First-principles data

crystal	space group	case	measured	method	cohesive energy E_coh [eV per atom]
scacchite (MnCl2)	R-3m	on the r2SCAN+U+rVV10 structure	cohesive energy = 3.5 eV per atom (heats of formation)	RPA	3.26